crystal  symmetry  functional  remark  formation enthalpy [eV/atom]
Y3Pd3ZnCd2  Amm2  PET-MAD-S 1.6 (machine-learned potential)  -  -0.76
Sc4Zr5  No. 139  mBEEF  doubtful: it includes the strain energy of another functional's geometry  0.03